Computed values

With rVV10, we obtain for trigonal Ti4S3Se3Te2 in P3m1, #156 an atomic volume of 23.2 Å³ per atom.

Calculations on tetragonal CaZr2Pd2 in I4/mmm, #139 with PET-OMAD-S (machine-learned potential) yield an atomic volume of 22.6 Å³ per atom.